Simulation summary

| Crystal | System | Functional | Remark | Diagonal component of the surface stress tensor along the 5.81 Å cell edge (tension positive) [N/m] | Surface stress in the in-plane direction orthogonal to the 5.81 Å edge of the surface cell (positive values tensile) [N/m] | Shear surface stress abs(f12) (axis 1 along the 5.81 Å lattice vector) [N/m] |
|---|---|---|---|---|---|---|
| free-standing θ-Al2O3(100) slab (C2/m) with 6 cation layers | orientation referred to a 11.8 Å × 2.9 Å × 5.6 Å cell, 2×1 periodic cell, after adsorption of 2 NH3 per 33 Å² on each face | r2SCAN+rVV10 | not checked against measurements | 2.76 | 2.70 | 0.12 |